Calculated properties

Within PET-OMat-S (machine-learned potential), the (10-10) facet of FeTiP (P-62m) (t_film = 5.1 Å) is found to have a surface energy of 2.3 J/m².